Simulation summary

An I atom (bonded to 3 Ir of the surface) of reacted HfI4 (split into HfI3 (on Ir and O) and I (on Ir)) on p(2×2)-O/Ir(111) (0.25 ML, fcc hollow) (coverage 0.98 per nm²) was studied in RPBE ΔSCF on r²SCAN+rVV10 geometries (remark: not checked against measurements; other products may be lower), where its core-level I 3d5/2 binding-energy shift (relative to I bonded to Hf in gaseous HfI4, after adding the adsorbate-free surface's work function) equals -0.94 eV.
P on C's site next to a vacancy of C in 4H-SiC (P63mc) (4H polytype, charge +1, on the C site with 4 Si at 1.89 Å and the C site with 4 Si at 1.88 to 1.90 Å, atom: C with 4 Si at 1.89 to 1.96 Å, 3.0 Å from the defect) was studied in PBEsol ΔSCF on r²SCAN geometries (remark: such values missed their lab check), where its core-level C 1s binding-energy shift (relative to the same site in the perfect crystal) equals 0.61 eV and its core-level C 1s binding-energy shift (relative to the mean over C's sites in the perfect crystal) equals 0.63 eV.
The C interstitial in diamond-cubic Ge was studied in HSE, where its distance from the C atom to its nearest neighbour, Ge (charge +1) equals 1.87 Å, its distance from the C atom to its nearest neighbour, Ge (charge 0) equals 1.86 Å and its distance from the C atom to its nearest neighbour, Ge (charge -1) equals 1.90 Å.
Within HSE06-D3(BJ)//r²SCAN+rVV10, MoCl5 adsorbed on a full inhibitor layer of ethanol (bound by EtOH + OH* → C2H5O* + H2O; 5.6 per nm²) on Cu$_{2}$O(100) with 5.6×10¹⁴ cm⁻² bridging OH (copper native oxide model) (1.43 nm² cell) (remark: not checked against measurements; its electronic state is in doubt; the adsorbed precursor is ionized, so this holds only at about one per cell) is found to have a molecular adsorption energy (negative if bound) of -0.80 eV.
Within PBE0-D3(BJ)//ωB97X-D3(BJ), the gas-phase dissociative ionization e⁻ + As(SiMe3)Cl2 → As(SiMe3)Cl + Cl⁺ + 2 e⁻ (remark: not checked against measurements) is found to have a thermochemical threshold energy at 0 K of 16.22 eV.
Within r²SCAN ΔSCF on r²SCAN+rVV10 geometries, an F atom (bonded to W, and to Mo of the surface; one of 2 alike) of intact adsorbed WF6 on Mo(110), with half a layer of O in threefold hollows (2×1) (coverage 0.89 per nm²) (remark: not checked against measurements) is found to have a core-level F 1s binding-energy shift (relative to F bonded to W in gaseous WF6, after adding the adsorbate-free surface's work function) of -3.90 eV, an initial-state part of the F 1s shift (relative to F bonded to W in gaseous WF6, after adding the adsorbate-free surface's work function) of -1.17 eV and a final-state (screening) part of the F 1s shift (relative to F bonded to W in gaseous WF6, after adding the adsorbate-free surface's work function) of -2.73 eV.
Within r²SCAN ΔSCF on HSE06 geometries, a Ga atom (bonded to 3 N at 1.88 Å; 2.0 Å from the defect's centre; 3.5 Å into the GaN from the interface at the N face (000-1) of GaN) at interstitial H (charge +1; 5.4 Å into the GaN from the interface at the N face (000-1) of GaN) in a stack of coherently strained Al$_{0.25}$Ga$_{0.75}$N on GaN(0001) (remark: atoms' shifts narrowly missed their lab check; one small model of the interface; the alloy is an ordered stand-in) is found to have a core-level Ga 2p binding-energy shift (relative to the mean line inside the GaN without the defect) of 1.08 eV.
the gas-phase reaction SbCl⁻ → Sb⁻ + Cl was studied in ωB97M-V//ωB97X-D3(BJ) (remark: not checked against measurements), where its dissociation energy at 0 K equals 3.64 eV.
An O atom (neighbours Ga at 1.85 Å (which has 4 O), Zn at 1.97 Å (4 O), In at 2.11 Å (5 O), Zn at 2.46 Å (3 O); 3.19 Å from the defect) at an O vacancy (charge 0; the missing O was bonded to 2 In and 2 Zn; nearest metals Zn at 1.7 Å, Zn at 1.8 Å, In at 2.4 Å, In at 2.7 Å and Zn at 2.7 Å) in In-Ga-Zn oxide (amorphous, 5:1:3 metal atomic ratio) was studied in r²SCAN (remark: such values missed their lab check; a learned potential made the glass), where its quadrupole coupling C_Q of ¹⁷O equals 4.38 MHz and its field-gradient asymmetry η equals 0.21.
magnesium-doped Hf$_{0.5}$Zr$_{0.5}$O$_{2}$ in the polar Pca2_1 phase, Mg on 3.12% of cation sites with compensating V_O on 1.56% of O sites ((001) film at -2% biaxial strain, one quasi-random Zr16Hf15MgO63 cell, uniform polarization reversal with the polar and spacer layers swapping roles) was studied in r²SCAN (remark: the same calculation in r2SCAN+rVV10 missed its lab check; real films switch at far lower fields), where its intrinsic coercive field from the path's steepest slope (forward) equals 11.9 MV/cm and its intrinsic coercive field from the path's steepest slope (backward) equals 10.1 MV/cm.
Within CCSD(T)//ωB97X-D3(BJ), gaseous BH(PH3) (name: hydrido(phosphine)boron) (remark: not checked against measurements) is found to have a vertical ionization energy of 7.29 eV, an adiabatic ionization energy of 6.99 eV, an adiabatic electron affinity of 0.49 eV and an anion vertical detachment energy of 0.69 eV.
Within GGA-PBEsol, an atom of phosphorus in place of silicon at the coincidence boundary between (0001)-oriented ruthenium and the Si-terminated (111) face of CoSi$_{2}$ (one solute atom per 0.86 nm², matched at 7:13 surface cells, rotated by 5.2°, Ru strained by 2% and 2%) (remark: the same calculation in r2SCAN missed its lab check; an idealized interface, with no sites tried inside the Ru; the conductor would break within itself first) is found to have a Rice-Wang change in the work of separation per solute atom (negative if embrittling) (solute on the Ru fracture surface) of -0.31 eV.
Within GGA-PBEsol, Ti_4 on clean MgO(100) (unreacted with the surface) (remark: the same calculation in r2SCAN+rVV10 missed its lab check) is found to have an energy of the heaped or upright form less the flat-lying form of 1.32 eV.
A surface Ru atom (bonded to H and 9 Ru, and to C of the adsorbate; level with the adsorbate-free surface's top heavy atom; one of 3 alike) beside reacted (benzene)(1,3-cyclohexadiene)ruthenium (split into C12H13Ru (on Ru) and H (on Ru)) on bare Ru(0001) (coverage 0.99 per nm²) was studied in RPBE ΔSCF on r²SCAN+rVV10 geometries (remark: its lab check passed, but had no case like this; other products may be lower), where its core-level Ru 3d5/2 binding energy (from the Fermi level, calibrated to one measured line) equals 279.77 eV and its core-level Ru 3d5/2 binding-energy shift (relative to the substrate's own line) equals -0.23 eV.
Within r²SCAN+rVV10, wz-AlN with a cation-site In concentration of 50% (stress-free, one quasi-random Al24In24N48 cell) (remark: this method missed its lab check) is found to have an optical permittivity perpendicular to c of 5.51 and an optical permittivity along c of 5.75.
CH$_{3}$_ad → CH$_{2}$_ad + H_ad on the (010) facet of ScSi terminated by both Sc and Si (axis lengths c < a < b) was studied in harmonic transition-state theory on optB88-vdW//rev-vdW-DF2 (remark: the same calculation in rev-vdW-DF2 missed its lab check on barriers; the program warned about an electronic state), where its log10 of the forward rate constant in s⁻¹ (200 °C) equals -3.1, its log10 of the forward rate constant in s⁻¹ (300 °C) equals -0.4, its log10 of the forward rate constant in s⁻¹ (400 °C) equals 1.6 and its log10 of the backward rate constant in s⁻¹ (300 °C, per site at unit coverages) equals 4.3.